Calculated properties

Crystal, Space group, System, Theory, Remark, Formation energy [eV]
germanium nitride (Ge₃N₄), No. 220, "neutral F interstitial (Fᵢ), 28-atom supercell, Ge-rich conditions", SevenNet-0 (machine-learned potential), -, 1.28
ThCr4Al8, I4/mmm, "neutral Th-on-Al antisite (12-fold site), 26-atom cell, from the pure elements", PBEsol, -, 2.02
Ru4Pb4O13, I-4m2, "neutral O vacancy (site 1 of 3), 42-atom cell, from the pure elements", RPBE, doubtful: it includes the strain energy of another functional's geometry, 3.12
SnSb₂Te₄, -, "neutral vacant Sn site (VSn) in a sheet, vs. pure elements, 28 atoms/cell", PET-OMat-S (machine-learned potential), -, 0.81
MgGeN2, R3m, "neutral N interstitial, 28-atom cell, from the pure elements", PET-OMat-S (machine-learned potential), -, 2.74
indium arsenide (InAs), No. 156, "neutral vacant As site (VAs), biaxially strained by +2% in the (0001) plane, supercell of 36 atoms, indium-rich", MACE-MPA-0 (machine-learned potential), -, 1.52
fluorite zirconia, -, "neutral H interstitial (Hᵢ), 24-atom supercell, Zr-rich conditions", PET-OMat-S+D3(BJ) (machine-learned potential), -, 2.96
PbSiC2, R3m, "neutral Si-on-Pb antisite, under -1% of biaxial strain in the (0001) plane (on the ordered crystal's own axes), 28-atom cell, from the pure elements", PBE+D3(BJ), doubtful: it includes the strain energy of another functional's geometry, -4.33
ScGa2Al3N6, C2/m, "neutral Ga vacancy, 36-atom cell, from the pure elements", PET-OMat-S (machine-learned potential), -, 4.30
Hf3ZrO8, Pmm2, "neutral Hf vacancy (site 2 of 2), 24-atom cell, from the pure elements", PBEsol, doubtful, 17.12
Li₂Si, No. 166, "neutral vacant Li site (VLi) (13-fold site), 24-atom supercell, Si-rich conditions", PBEsol, -, 0.91
hafnium nitride iodide (HfNI), -, "neutral vacant Hf site (VHf) in a sheet, -2% in-plane biaxial strain, 24-atom supercell, referenced to the pure elements", PET-OMat-S (machine-learned potential), -, 8.72
Al₅Ga₂InN₈, No. 111, "neutral In on the Al site (InAl) (site 2 of 2), vs. pure elements, 32 atoms/cell", PBE, -, 3.69
CuSrP, No. 194, "neutral Cu on the P site (CuP), vs. pure elements, 24 atoms/cell", MACE-MPA-0 (machine-learned potential), -, 2.84
GaIn₃PSb₃, No. 25, "neutral vacant Sb site (VSb) (site 2 of 3), vs. pure elements, 32 atoms/cell", PBE, -, 1.76
Nb₂TaHfN₄, No. 156, "neutral Ta on the Nb site (TaNb) (site 1 of 2), vs. pure elements, 32 atoms/cell", r2SCAN, -, 0.20
tetragonal silver gallium sulfide, -, "neutral vacant Ga site (VGa), vs. pure elements, 32 atoms/cell", SevenNet-0 (machine-learned potential), -, 3.54
AlIn₂Sb₃, No. 156, "neutral vacant Al site (VAl), vs. pure elements, 24 atoms/cell", r2SCAN, doubtful, 2.57
r-boron nitride, No. 160, "neutral vacant N site (VN), 32-atom supercell, B-rich conditions", SevenNet-0 (machine-learned potential), doubtful: it includes the strain energy of another functional's geometry, 4.17
PbSiGe₂, No. 1, "neutral H interstitial (Hᵢ), vs. pure elements, 32 atoms/cell", PBE, doubtful: it relaxed to a cell whose proportions differ from the given one's by over 8%, 0.94
ordered W₀.₇₅Mo₀.₂₅Se₂, No. 25, "neutral vacant Se site (VSe) (site 4 of 4), vs. pure elements, 24 atoms/cell", LDA, doubtful: it includes the strain energy of another functional's geometry, 3.35
Si₃Ge₂Sn, No. 44, "neutral vacant Ge site (VGe) (next to 4 Si), vs. pure elements, 30 atoms/cell", PBEsol, -, 1.11
Ti₂ZrHf₂N₅, No. 12, "neutral vacant N site (VN) (next to 3 Hf, 2 Ti and 1 Zr), vs. pure elements, 30 atoms/cell", r2SCAN, doubtful, 3.55
elpasolite cesium silver antimony chloride, -, "neutral Cs self-interstitial (Csᵢ), vs. pure elements, 30 atoms/cell", PBE, -, 0.14